DFT results

Compound & Symmetry & Case & Method & Density of states within about 0.4 eV of the Fermi energy [states/eV per atom] \\
\hline
La2Au3Al4Si2 & Cmmm & neutral La interstitial, 33-atom cell & OFR2 & 0.327 \\